Calculations on Br-covered Si(111) at 10.4 Br atoms/nm², starting from the clean (2×2) reconstruction with adatoms and rest atoms (1.53 nm² slab cell) with r2SCAN+rVV10 (remark: a rebuilt layer, which a real surface needn't reach; from a provisional projection) yield a mean ICOHP per Br-Si bond, added Br with 1 Si neighbors of -6.31 eV and an average Br–Si ICOBI of added Br atoms coordinated to 1 Si of 0.92.